Simulation summary

crystal	system	method	remark	passivation reaction energy (negative if exothermic) exchanging atoms with α-rhombohedral B and Si (Fermi level at mid-gap of Si) [eV]
Si dangling bond (backed by three Si) with B in place of the Si near the interface of nitrided SiO2 on Si(001)	at a depth of 1.4 Å in the Si from interface 1	HISS	one site in one model; not checked against measurements	0.61